[DLPNO-CCSD(T)/CBS//B3LYP-D4 plus ωB97M-V/SMD solvation with no outer waters] the aqueous equilibrium [Ga(H2O)6]³⁺ + C4H4O5²⁻ ⇌ [Ga(C4H4O5)(H2O)3]⁺ + 3 H2O, ligand, in any protonation state: L-malate (remark: the same calculation in ωB97M-V/SMD missed its lab check; the method's mean absolute error on like measurements is 9.5 log units): log10 of the binding constant at 25 °C = 27.3
[PBE0-D3(BJ) on r2SCAN+rVV10 geometries] a-SiCN:H (21 at.% H, Si₄₆N₃₂C₂₆H₂₈), reaction Si-N + NH3 → Si-NH2 + H-N of one molecule with one Si-N bond, mean over 3 typical bonds (remark: barely checked against measurements; the glass is a bond-switching model; this glass's gap and easiest reactions may be those of defects; probably about 0.2 eV too low, to judge by coupled cluster on molecules; many such bonds gave no path; at some sites the attacked bond doesn't fully break; at some sites the search may have missed a lower form; at some sites a higher saddle may lie on the way): transition-state energy (relative to the free gas and the empty glass) = 2.39 eV
[scalar-relativistic r2SCAN] free pair of neutral hydrogen and hafnium atoms, lowest electronic state found: highest occupied orbital energy (0.7 Å apart) = -3.82 eV, highest occupied orbital energy (0.8 Å apart) = -3.66 eV, highest occupied orbital energy (0.9 Å apart) = -3.53 eV, highest occupied orbital energy (1 Å apart) = -3.43 eV, highest occupied orbital energy (1.1 Å apart) = -3.37 eV, highest occupied orbital energy (1.2 Å apart) = -3.35 eV
[LAK + Boltzmann transport with a constant mean free path] δ′-Ti₂N, r2SCAN structure (remark: the same calculation in r2SCAN missed its lab check; the mean Hall coefficient's sign depends on the scattering that is assumed): ordinary weak-field Hall coefficient at 295 K (negative if electron-like) (field along a) = 1.05 ×10⁻¹⁰ m³/C, ordinary weak-field Hall coefficient at 295 K (negative if electron-like) (field along c) = -0.383 ×10⁻¹⁰ m³/C, ordinary weak-field Hall coefficient at 295 K (negative if electron-like) (averaged over directions) = 0.571 ×10⁻¹⁰ m³/C